Q: What does PBE+U give for NaMnHg2F7 [Imma]?
A: The lattice constant a is 7.703 Å, the lattice constant b is 7.795 Å and the lattice constant c is 11.20 Å.

Q: What does DFT-PBEsol give for SnSi2O6 [C2] (+2.4% biaxial strain in the (100) plane)?
A: The lattice constant a is 9.036 Å, the lattice constant b is 4.988 Å, the lattice constant c is 5.823 Å, the density is 3.428 g/cm³, the mean distance to the nearest neighbour is 1.665 Å and the shortest distance from O to its first shell of neighbours is 1.628 Å.